Computed values

Calculations on a sheet of TaS2 (two layers, turned 180°, S over S) with r²SCAN yield a N(E) within ~0.2 eV of EF of 0.514 states/eV per atom.

Calculations on a two-dimensional (2D) nanosheet of FeBr₂ (2L, parallel orientation, Br eclipsing Br) with r2SCAN+rVV10 yield a N(E) within ~0.2 eV of EF of 0.837 states/eV per atom, a spin polarization P close to the Fermi level of -100 %, a largest on-site spin moment of 3.579 μB and a bilayer binding energy of 0.137 J/m2.

With PBE+D3(BJ), we obtain for a two-dimensional (2D) nanosheet of VS₂ (2L, θ = 180°, S atop S) a N(E) within ~0.2 eV of EF of 0.401 states/eV per atom, a spin polarization P close to the Fermi level of -24.26 %, a largest on-site spin moment of 0.805 μB and a bilayer binding energy of 0.382 J/m2.

Calculations on a two-dimensional (2D) nanosheet of HfSTe with optB86b-vdW yield a N(E) within ~0.2 eV of EF of 0.221 states/eV per atom.